First-principles data

With r2SCAN, against HSE06's band edges, we obtain for Mg replacing Sc in Sc$_{2}$TiO$_{5}$ in Cmc2$_{1}$, No. 36 a donor level below the CBM of 3.69 eV, an acceptor level above the VBM of 1.29 eV and a deepest defect level measured from the nearest band edge of 1.29 eV.